DFT results

compound  symmetry  system  functional  remark  result  experiment
WMoSe4  P-6m2  -  PBE+D3(BJ)  -  a-axis lattice constant 3.276 Å; lattice parameter c 12.74 Å; density ρ 8.351 g/cm3; ⟨dNN⟩ 2.530 Å; Se–neighbour distance averaged over the 3 closest atoms 2.530 Å  -
GeSnSSe  P4/mmm, #123  -  PET-OMat-S (machine-learned potential)  -  bulk elastic modulus 59 GPa  -
CdBr2  -  2D form  PBE+D3  -  electron affinity 3.94 eV  -
CdCl2  -  sheet  PBE+D3(BJ)  -  electron affinity 4.00 eV  -
NbSe2  -  2D form, parallel-stacked bilayer, Se on top of Se  PBE+D3(BJ)  -  a-axis lattice constant 3.423 Å; ⟨dNN⟩ 2.593 Å; separation of the outermost nuclei along the surface normal 10.11 Å; center-to-center interlayer distance 6.739 Å  -
marcasite-type OsP2  Pnnm  -  PET-OMat-S (machine-learned potential)  -  E_f -0.52 eV atom⁻¹  formation enthalpy -33 kcal/mol (298 K)
Co2AgPd  P-6m2, #187  1/1 superlattice  DFT-PBE  -  average volume per atom 13.9 Å³ per atom  -
YNiIr  Imma  1 + 1 superlattice  revPBE  doubtful: it includes the strain energy of another functional's geometry  E_f -0.62 eV atom⁻¹  -
Sr2N  R-3m, #166  -  DFT (r2SCAN)  -  electronic density of states near the Fermi level (within about 0.4 eV) 0.298 states/eV per atom  -
In2AlGaO6  R3, #146  -  MACE-MPA-0 (machine-learned potential)  -  average volume per atom 11.0 Å³ per atom  -
Co2Ni2Si3Ge  Pm, #6  -  DFT-PBE  -  Ni–neighbour distance averaged over the 10 closest atoms 2.515 Å  -
SnZnTe2  -  2D form, 2L, θ = 0°, Te-over-hollow registry  r2SCAN+D3(BJ)  -  binding energy per unit area between the two layers 0.261 J/m^2  -
VTeSe  -  sheet, two layers, parallel, Se over a hollow  DFT-PBE  doubtful  workfunction 4.75 eV  -
BaSrTiSnO6  P4/mmm, #123  2/2 superlattice  DFT (LDA)  -  average electron effective mass 0.62 m₀  -
ScAlN2  P4/mmm, #123  -  DFT-PBE  -  average volume per atom 10.2 Å³ per atom  -
Cu6GaSn  P-3m1, #164  2/2 superlattice  DFT-PBE  -  average volume per atom 13.7 Å³ per atom  -
InSbSeTe2  -  2D form, parallel bilayer, Te-on-In stacking  PBE+D3(BJ)  doubtful  workfunction 5.26 eV  -
BiSbSeTe2  -  2D form  HSE06@PBE  doubtful  ionization potential (IP) 5.71 eV  -
Ni2PAs  P-6m2, #187  -  DFT-PBEsol  -  electronic density of states near the Fermi level (within about 0.4 eV) 0.525 states/eV per atom  -
Mn2CoNiSi2  P-6m2, #187  1/1 superlattice  PET-OMat-S (machine-learned potential)  -  average volume per atom 11.4 Å³ per atom  -
WTe2  -  sheet  DFT (r2SCAN)  -  electron affinity 3.61 eV  -
Mg3Zn3SSe5  Cm, #8  1/1 superlattice  DFT (r2SCAN)  -  E_f -1.15 eV atom⁻¹  -
ZrTi2VGe4  Pmmm  -  DFT-PBEsol  -  average volume per atom 15.9 Å³ per atom  -
AlGaAs2  P3m1  4 + 4 superlattice  GLLB-SC  -  average electron effective mass 0.16 m₀  -